[scalar-relativistic PBE0] free pair of neutral carbon and chromium atoms, lowest state found, referenced to the free atoms (remark: not checked against measurements): interaction energy (0.35 Å apart) = 870.3 eV, interaction energy (0.4 Å apart) = 626.1 eV, interaction energy (0.45 Å apart) = 462.1 eV, interaction energy (0.5 Å apart) = 343.1 eV, interaction energy (0.6 Å apart) = 186.2 eV, interaction energy (0.7 Å apart) = 101.3 eV
[scalar-relativistic r2SCAN] free pair of neutral molybdenum and osmium atoms, lowest state found, referenced to the free atoms (remark: not checked against measurements; lacks spin-orbit coupling, which matters here): interaction energy (1.1 Å apart) = 134.9 eV, interaction energy (1.2 Å apart) = 80.05 eV, interaction energy (1.3 Å apart) = 45.99 eV, interaction energy (1.4 Å apart) = 25.08 eV, interaction energy (1.5 Å apart) = 12.41 eV, interaction energy (1.6 Å apart) = 4.891 eV
[scalar-relativistic Hartree-Fock] an isolated pair of neutral Sn and Te atoms, lowest electronic state found, relative to the separate atoms (remark: not checked against measurements): interaction energy (0.35 Å apart) = 9523.9 eV, interaction energy (0.4 Å apart) = 6660.8 eV, interaction energy (0.45 Å apart) = 4847.5 eV, interaction energy (0.5 Å apart) = 3604.6 eV, interaction energy (0.6 Å apart) = 2050.2 eV, interaction energy (0.7 Å apart) = 1205.5 eV
[scalar-relativistic Hartree-Fock] free pair of neutral yttrium and thallium atoms, lowest state found, referenced to the free atoms (remark: not checked against measurements): interaction energy (0.35 Å apart) = 10682.3 eV, interaction energy (0.4 Å apart) = 7366.9 eV, interaction energy (0.45 Å apart) = 5164.7 eV, interaction energy (0.5 Å apart) = 3683.5 eV, interaction energy (0.6 Å apart) = 2019.7 eV, interaction energy (0.7 Å apart) = 1190.4 eV
[scalar-relativistic Hartree-Fock] an isolated pair of neutral Sn and Au atoms, lowest electronic state found, relative to the separate atoms (remark: not checked against measurements): interaction energy (0.9 Å apart) = 517.1 eV, interaction energy (1 Å apart) = 330.4 eV, interaction energy (1.1 Å apart) = 214.7 eV, interaction energy (1.2 Å apart) = 141.1 eV, interaction energy (1.3 Å apart) = 91.48 eV, interaction energy (1.4 Å apart) = 59.19 eV
[scalar-relativistic CCSD(T)] free pair of neutral chlorine and scandium atoms, lowest state found, referenced to the free atoms (remark: not checked against measurements): interaction energy (0.45 Å apart) = 1075.5 eV, interaction energy (0.5 Å apart) = 810.3 eV, interaction energy (0.6 Å apart) = 490.0 eV, interaction energy (0.7 Å apart) = 315.7 eV, interaction energy (0.8 Å apart) = 199.6 eV, interaction energy (0.9 Å apart) = 124.5 eV
[scalar-relativistic MP2] free pair of neutral magnesium and cadmium atoms, lowest state found, referenced to the free atoms (remark: not checked against measurements): interaction energy (3 Å apart) = 0.049 eV
[scalar-relativistic PBE0] an isolated pair of neutral Be and Tc atoms, lowest electronic state found, relative to the separate atoms (remark: not checked against measurements): interaction energy (0.8 Å apart) = 80.47 eV, interaction energy (0.9 Å apart) = 48.61 eV, interaction energy (1 Å apart) = 29.60 eV, interaction energy (1.1 Å apart) = 18.18 eV, interaction energy (1.2 Å apart) = 10.91 eV, interaction energy (1.3 Å apart) = 6.480 eV